Computed values

## low-density amorphous InGaZnO4 (5.24 g/cm³), O atom (bonded to 1 In, 1 Ga and 2 Zn; 2.99 Å from the defect) at an O vacancy (charge +2; the missing O was bonded to 1 In, 1 Ga and 2 Zn; nearest metals In at 2.3 Å, Zn at 2.4 Å, Zn at 2.5 Å, Ga at 2.8 Å and Zn at 3.4 Å)
HSE06 on r2SCAN geometries results
remark: such values missed their lab check; a learned potential made the glass
¹⁷O QCC (C_Q): 4.21 MHz